Simulation summary

crystal & functional & remark & result \\
\hline
a single Mg adatom at a B step (with a triangular microfacet) of Ag(111) & transition-state theory on PBEsol with r²SCAN+rVV10's prefactor & the same calculation in r2SCAN+rVV10 missed its lab check on barriers; the prefactor is assumed, and may be tenfold off; only a scale, as the barrier is under 3 kT & step-edge exchange rate per path for adatom descent at 400 °C 1.4e+11 s⁻¹ \\
single Ti adatom at a close-packed step of Nb(110) & transition-state theory on PBEsol & the same calculation in r2SCAN+rVV10 missed its lab check on barriers; functionals disagree on its spin; the prefactor is assumed, and may be tenfold off & step-edge exchange rate per path for adatom descent at 25 °C 2000 s⁻¹; step-edge exchange rate per path for adatom descent at 100 °C 120000 s⁻¹; step-edge exchange rate per path for adatom descent at 250 °C 1.3e+07 s⁻¹; step-edge exchange rate per path for adatom descent at 400 °C 1.8e+08 s⁻¹ \\